Simulation summary

HSE06 ΔSCF on r2SCAN+rVV10 geometries gives an N atom (bonded to 2 C and Ti, and to Zn of the surface) of intact adsorbed Ti(NMe2)4 on clean amorphous InGaZnO4 surface (θ = 0.86 nm⁻²) (remark: not checked against measurements; one small patch, and a learned potential made the glass; at best metastable, as a reacted form is lower) a N 1s photoemission binding-energy shift ΔE_b from the N site bonded to 2 C and Ti in an isolated TDMAT molecule of 1.48 eV.